Computed values

Crystal & Symmetry & Theory & Remark & Highest zone-center phonon [cm⁻¹] \\
\hline
KHBr2 & R-3m & PET-OMat-S (machine-learned potential) & without LO-TO splitting & 885 \\